With RPBE//r2SCAN+rVV10, we obtain for the removal of one surface atom as CuBr(g) on HBr-adsorbed Cu2O(111) (surface density 9.7 HBr nm⁻², no preadsorbed species) (lateral cell area of 1.24 nm²) (remark: not checked against measurements; a rebuilt layer, which a real surface needn't reach; an upper bound) a removal energy (at the easiest site found, with any ligands taken from the surface) of 1.49 eV.

Calculations on gaseous InHCl (name: chlorohydridoindium) with G0W0@ωB97X-D3(BJ)//ωB97X-D3(BJ) (remark: not checked against measurements) yield a binding energy of occupied level 7 (counted from the highest, with levels of like energy grouped) of 23.9 eV, a binding energy of occupied level 8 (counted from the highest, with levels of like energy grouped) of 25.4 eV and a binding energy of occupied level 9 (counted from the highest, with levels of like energy grouped) of 25.4 eV.

With optB88-vdW//rev-vdW-DF2, we obtain for the reaction H2* → 2 H* on Mo(321) precovered with 10.8 O per nm² (1.11 nm² cell) (remark: the same calculation in rev-vdW-DF2 missed its lab check on clean surfaces' barriers; the clean surface's value is doubtful) an energy of the transition state less that on the clean surface, both relative to the gas of 0.08 eV.

With RPBE on r2SCAN geometries, we obtain for zirconium-site palladium in orthorhombic zirconium disilicide (ZrSi2) [Cmcm] (remark: not checked against measurements) a solution energy (against bulk Pd and bulk Zr) of 2.41 eV.